Calculated properties

1. amorphous SiO2 with 4.1 Si-CH3 per nm², C atom (in C12H28HfO4; bonded to H, O and 2 C; one of 4 alike) of reacted Hf(OiPr)4 (split into C9H21HfO3 (on O) and C3H7O (on Si)), coverage 0.34 per nm²: r2SCAN+rVV10 (remark: one small patch, and a learned potential made the glass; other products may be lower) C-H bond distance 1.10 Å, C-O bond distance 1.42 Å, carbon–carbon bond length 1.52 Å, Δz above the uppermost heavy atom of the adsorbate-free surface 1.8 Å
2. bare (0001) face of beta-Si3N4, C atom (in C11H22HfN3; bonded to H, 2 C and Hf; one of 4 alike) of reacted HfCp(NMe2)3 (split into C11H22HfN3 (on N and Si) and H (on N)), at a coverage of 0.67/nm²: r2SCAN+rVV10 (remark: the surface is metastable, as it has a lower form; other products may be lower) C-H bond distance 1.08 Å, C-C bond length (min) 1.41 Å, maximum C–C bond length 1.43 Å, C-Hf bond distance 2.49 Å, Δz above the uppermost heavy atom of the adsorbate-free surface 2.5 Å
3. surface-hydroxylated (0001) α-Al2O3 (areal density of bridging OH = 15.3 nm⁻²), C atom (in C4H10O2Sb; bonded to 3 H and C; one of 2 alike) of the adsorbed product of the step O-H* + Sb(OEt)3 → O-Sb(OEt)2* + EtOH, at a coverage of 0.73/nm²: r2SCAN+rVV10 (remark: the product may have lower forms) C-H bond distance 1.09 Å, carbon–carbon bond length 1.52 Å, Δz above the uppermost heavy atom of the adsorbate-free surface 3.4 Å
4. fluorinated monoclinic HfO2(001), with 7.6 bridging F per nm², C atom (in C6H15O3Si; bonded to 2 H, O and C; one of 3 alike) of reacted Si(OEt)4 (split into C6H15O3Si (on Hf and O) and C2H5O (on Hf)), coverage 0.95 per nm²: r2SCAN+rVV10 (remark: one of several forms of this termination; the surface is metastable, as it has a lower form; other products may be lower) C-H bond distance 1.09 Å, C-O bond distance 1.43 Å, carbon–carbon bond length 1.51 Å, Δz above the uppermost heavy atom of the adsorbate-free surface 2.4 Å
5. hydroxylated (-111) face of monoclinic-phase ZrO2 bearing 4.5 bridging OH groups per square nanometer, C atom (bonded to 3 H and N; one of 6 alike) of intact adsorbed HfCp(NMe2)3, at a coverage of 0.75/nm²: r2SCAN+rVV10 (remark: partly dissociated, with a bond stretched by over 18%; at best metastable, as a reacted form is lower; a bond of the surface opens) C-H bond distance 1.09 Å, C-N bond distance 1.47 Å, Δz above the uppermost heavy atom of the adsorbate-free surface 1.3 Å